First-principles data

NiAu2 (space group I4/mmm); EAM (force field); lowest q = 0 optical phonon frequency ν_opt (minus sign if imaginary): 75.93 1/cm
Na₂SrAsF (space group P4/mmm); GGA-PBEsol; bulk elastic modulus: 41 GPa
tetragonal Ru₂Ge₃; MN12-SX; calculated direct band gap: 1.194 eV [measured: band gap = 0.34 eV (tetragonal (high-temperature), high-temperature phase, from resistivity, resistivity vs temperature)]
Al3BP3Sb (space group P3m1); MACE-MPA-0 (machine-learned potential); lowest q = 0 optical phonon frequency ν_opt (minus sign if imaginary): 62.32 1/cm